Computed values

rhombohedral In₃Al₂N₄Sb (R3m), at 1.5 GPa / r2SCAN meta-GGA / theoretical bandgap: 0.00 eV
orthorhombic W₃Ru₃AgAl (Pmm2) / HSE06 hybrid DFT / ΔH_f: 0.30 eV per atom
hexagonal TaFeSb (P6₃mc) / r2SCAN meta-GGA / atomic volume: 16.9 Å³ per atom
L12 VRh₃, +1.6% biaxial strain in the (001) plane / DFT-LDA (remark: doubtful: the average over energy may be far from the value at the Fermi level itself, and can even change the other way) / near-Fermi-level density of states (DOS, window half-width ≈ 0.2 eV): 0.640 states/eV per atom
rhombohedral Sr₂TeI₂ (R-3m) / HSE06+D3 / crystallographic density D_x: 4.311 g cm⁻³ / nearest-neighbor distance averaged over all atoms: 3.292 angstrom / length of lattice vector a: 4.753 angstrom / c-axis length: 32.88 angstrom / mean I-site bond distance (CN = 3): 3.277 angstrom
tetragonal V₂MoSi₂ (P4/mbm) / DFT-LDA / near-Fermi-level density of states (DOS, window half-width ≈ 0.2 eV): 0.881 states/eV per atom
tetragonal TaW₂Mo₃ (I4/mmm) / PET-MAD-S 1.6 (machine-learned potential) / compression modulus: 211 GPa
Zr3ScPt4Pd8 (I4/mmm) / DFT (PBEsol) / atomic volume: 15.6 Å³ per atom
orthorhombic NbW₃S₄Se₄ (Imm2), +2% uniaxial strain along [001] / HSE06+D3(BJ) / theoretical bandgap: 0.00 eV
monoclinic Cu₂HgZrS₂Te₂ (C2) / r2SCAN meta-GGA / crystallographic density D_x: 6.017 g cm⁻³ / nearest-neighbor distance averaged over all atoms: 2.436 angstrom / length of lattice vector a: 13.19 angstrom / b: 5.847 angstrom / c-axis length: 5.881 angstrom / interaxial angle β in the conventional cell: 116.0 °
Ruddlesden–Popper K₃Cd₂F₇ / LAK (remark: doubtful: it includes the strain energy of another functional's geometry) / ΔH_f: -2.85 eV per atom
V2NiAs (P21/m) / r2SCAN meta-GGA / near-Fermi-level density of states (DOS, window half-width ≈ 0.2 eV): 0.790 states/eV per atom
trigonal CsCdIrCl₆ (P312), on the lattice of CsMgIrCl6 / HSE06 hybrid DFT / theoretical bandgap: 3.96 eV
tetragonal ScPt₂Zn₂ (P4/mmm) / HSE06 hybrid DFT / theoretical bandgap: 0.00 eV
FeCo5Li2 (I4/mmm), -0.8% uniaxial strain along [100] / DFT (PBEsol) / atomic volume: 10.8 Å³ per atom
tetragonal NiCo₂Ir₂ZnGa₂ (P4mm) / HSE06 hybrid DFT / theoretical bandgap: 0.00 eV